DFT results

- TaHf₅C₄ (C2/m, monoclinic): DFT (r2SCAN) bulk modulus B 194 GPa
- W₇V (R3̄m, rhombohedral): DFT (r2SCAN) crystallographic density D_x 17.83 g/cm^3, signed distance to the hull of all other phases (positive above) -1 meV atom⁻¹, E_coh per atom 7.61 eV/atom, DOS at E_F 0.38 per eV per atom
- Tb6ErTe8 (Fm-3m): DFT (r2SCAN) volume 31.0 Å³/atom
- CdAg₂SiO₄ (101) surface (I4̄, tetragonal), another cut: DFT (r2SCAN) (remark: may be polar) surface energy σ 0.71 J/m2